According to r2SCAN-D4//ωB97X-D3(BJ), the gas-phase dissociative electron attachment e⁻ + Ga(iPr) → Ga⁻ + iPr (remark: not checked against measurements; an atom's spin-orbit lowering may be too small) has a thermochemical onset at 0 K of 1.59 eV.
According to r2SCAN-D4//ωB97X-D3(BJ), the gas-phase dissociative ionization e⁻ + SnMe3(dmae) → SnMe3 + dmae⁺ (rearranged) + 2 e⁻ (dmae: 2-dimethylaminoethoxo) (remark: not checked against measurements) has a thermochemical onset at 0 K of 8.40 eV.
At the PBE0-D3(BJ)//ωB97X-D3(BJ) level, the gas-phase ion-pair formation e⁻ + Zn(allyl)Cl → ZnCl⁻ + allyl⁺ + e⁻ (remark: not checked against measurements) shows a thermochemical onset at 0 K of 8.48 eV.
At the r2SCAN-D4//ωB97X-D3(BJ) level, the gas-phase ion-pair process e⁻ + C2F5 → CF3⁺ + CF2⁻ + e⁻ (parent molecule: pentafluoroethyl radical) (remark: not checked against measurements) shows a thermochemical onset at 0 K of 11.25 eV.
At the PBE0-D3(BJ)//ωB97X-D3(BJ) level, the dipolar dissociation (DD) channel e⁻ + GeF4(OH2) → F⁻ + [GeF3(OH2)]⁺ + e⁻ (gas phase) (remark: not checked against measurements) shows a thermochemical onset at 0 K of 9.56 eV.
At the PBE0-D3(BJ)//ωB97X-D3(BJ) level, the gas-phase dissociative ionization e⁻ + HfCl2(OtBu) → HfCl2 + OtBu⁺ (rearranged) + 2 e⁻ (remark: not checked against measurements) shows a thermochemical onset at 0 K of 11.25 eV.
According to PBE0-D3(BJ)//ωB97X-D3(BJ), the gas-phase dissociative electron attachment e⁻ + InMe2(iBu) → InMe(iBu) + CH3⁻ (remark: not checked against measurements) has a thermochemical onset at 0 K of 2.68 eV.
At the ωB97M-V//ωB97X-D3(BJ) level, the gas-phase dissociative ionization e⁻ + SiH2(py) → SiH2⁺ + pyridine + 2 e⁻ (py: pyridine) (remark: not checked against measurements) shows a thermochemical onset at 0 K of 10.28 eV.
According to B2GP-PLYP-D3(BJ)//ωB97X-D3(BJ), the gas-phase electron-impact dissociative ionization e + TeCl(SH) → Te(SH)⁺ + Cl + 2e (remark: not checked against measurements; a ground state's spin is unsure) has a thermochemical onset at 0 K of 10.99 eV.
According to r2SCAN-D4//ωB97X-D3(BJ), the gas-phase DEA process e⁻ + Al(SiH3) → Al + SiH3⁻ (remark: not checked against measurements) has a thermochemical onset at 0 K of 0.94 eV.
At the r2SCAN-D4//ωB97X-D3(BJ) level, the gas-phase dissociative ionization e⁻ + MoO(OMe)2 → MoO(OMe)⁺ + OCH3 + 2 e⁻ (remark: not checked against measurements; a ground state's spin is unsure) shows a thermochemical onset at 0 K of 11.36 eV.
At the ωB97M-V//ωB97X-D3(BJ) level, the gas-phase dissociative ionization e⁻ + Fe(iPr-amd) → Fe + iPr-amd⁺ (rearranged) + 2 e⁻ (iPr-amd: N,N'-diisopropylacetamidinato) (remark: not checked against measurements; a ground state's spin is unsure) shows a thermochemical onset at 0 K of 8.14 eV.
At the ωB97M-V//ωB97X-D3(BJ) level, the gas-phase dissociative ionization e⁻ + iPrCp → C5H4⁺ (SMILES [C]1C=CC=C1) + iPr + 2 e⁻ (parent molecule: isopropylcyclopentadienyl radical) (remark: not checked against measurements) shows a thermochemical onset at 0 K of 12.92 eV.
According to ωB97M-V//ωB97X-D3(BJ), the dissociative (e,2e) reaction of gas-phase IrF2 leading to neutral IrF and the F⁺ ion (remark: not checked against measurements) has a thermochemical onset at 0 K of 22.35 eV.
According to r2SCAN-D4//ωB97X-D3(BJ), the gas-phase electron-impact dissociative ionization e + InHBr2 → InHBr⁺ + Br + 2e (remark: not checked against measurements) has a thermochemical onset at 0 K of 10.74 eV.
According to B2GP-PLYP-D3(BJ)//ωB97X-D3(BJ), the gas-phase dissociative electron attachment e⁻ + TiEtCl3 → TiCl3⁻ + C2H5 (remark: not checked against measurements) has a thermochemical onset at 0 K of 0.24 eV.